Simulation summary

r²SCAN predicts that an In atom (bonded to 5 O at 2.04 to 2.24 Å) in amorphous In-Ga oxide (In:Ga = 2:1) (defect-free, quenched sample 3) (remark: such values missed their lab check, which had only other elements; a learned potential made the glass) has a ¹¹⁵In NQCC (C_Q) of -163 MHz and a quadrupolar asymmetry of 0.49. LAK on r2SCAN geometries predicts that an In atom (bonded to 6 O; 3.44 Å from the defect) at an O vacancy holding one H (charge -1; as H on metal; the missing O was bonded to 3 Ga; nearest metals Ga at 1.7 Å, Ga at 1.7 Å, Ga at 1.7 Å, Ga at 3.5 Å and Ga at 3.7 Å) in amorphous In-Ga-Zn oxide (In:Ga:Zn = 1:4:1) (remark: such values missed their lab check, which had only other elements; a learned potential made the glass; metals trap two of the electrons, and in HSE06 such forms are almost never as stable as charge +1) has a ¹¹⁵In NQCC (C_Q) of 199 MHz. HSE06 on r2SCAN geometries predicts that an In atom (bonded to 6 O; 3.64 Å from the defect) at an O vacancy (charge +2; the missing O was bonded to 3 In; nearest metals In at 1.9 Å, In at 2.2 Å, In at 2.5 Å, In at 3.0 Å and In at 3.2 Å) in amorphous In-Zn oxide (In:Zn = 2:1) (remark: such values missed their lab check, which had only other elements; a learned potential made the glass) has a ¹¹⁵In NQCC (C_Q) of 145 MHz. HSE06 on r2SCAN geometries predicts that an In atom (neighbours O at 2.07, 2.09, 2.09, 2.16 and 2.24 Å; nearest metal Zn at 2.98 Å; 2.87 Å from the defect) at interstitial H (charge +1; as a hydroxyl; nearest metals Ga at 2.5 Å, In at 2.6 Å, In at 2.6 Å, In at 2.9 Å and In at 3.1 Å) in amorphous In-Ga-Zn oxide (In:Ga:Zn = 5:1:3) (remark: such values missed their lab check, which had only other elements; a learned potential made the glass) has a ¹¹⁵In NQCC (C_Q) of 193 MHz and a quadrupolar asymmetry of 0.79. r²SCAN predicts that an In atom (with a share of the trapped electrons; neighbours O at 2.16, 2.18, 2.19 and 2.38 Å; nearest metal In at 2.86 Å; 2.07 Å from the defect) at an O vacancy with one H 3.1 Å away (charge -1; as H on metal; the missing O was bonded to 1 In, 1 Ga and 2 Zn; the metals nearest to the vacant site are In at 1.7 Å, In at 2.1 Å, Zn at 2.2 Å, Ga at 2.7 Å and Zn at 3.2 Å) in amorphous In-Ga-Zn-O (In:Ga:Zn = 1:1:2) (remark: such values missed their lab check, which had only other elements; a learned potential made the glass; metals trap two of the electrons, and in HSE06 such forms are almost never as stable as charge +1; includes a lasting rearrangement of the glass) has a ¹¹⁵In NQCC (C_Q) of -252 MHz and a quadrupolar asymmetry of 0.73. r²SCAN predicts that an In atom (bonded to 6 O; 3.44 Å from the defect) at interstitial H (charge -1; as H on metal; nearest metals In at 1.9 Å, In at 2.0 Å, Zn at 2.7 Å, Ga at 2.9 Å and In at 3.4 Å) in amorphous In-Ga-Zn-O (In:Ga:Zn = 3:1:1) (remark: such values missed their lab check, which had only other elements; a learned potential made the glass; usually not the lowest form at this charge) has a ¹¹⁵In NQCC (C_Q) of -214 MHz and a quadrupolar asymmetry of 0.36. HSE06 on r2SCAN geometries gives an In atom (bonded to 5 O; 2.59 Å from the defect) at interstitial H (charge -1; as a hydroxyl; nearest metals Zn at 2.5 Å, Zn at 2.5 Å, In at 2.6 Å, In at 2.9 Å and In at 3.1 Å) in a-In-Zn-O (cation ratio In:Zn = 1:1) (remark: such values missed their lab check, which had only other elements; a learned potential made the glass; it may ionize in a larger cell; metals trap two of the electrons, and in HSE06 such forms are almost never as stable as charge +1; includes a lasting rearrangement of the glass) a ¹¹⁵In NQCC (C_Q) of -230 MHz. r²SCAN gives an In atom (bonded to 6 O at 2.10 to 2.29 Å) (the lower in coupling of 2 such) in amorphous In-Zn oxide (In:Zn = 5:1) (defect-free, quenched sample 6) (remark: such values missed their lab check, which had only other elements; a learned potential made the glass) a ¹¹⁵In NQCC (C_Q) of -145 MHz and a quadrupolar asymmetry of 0.67.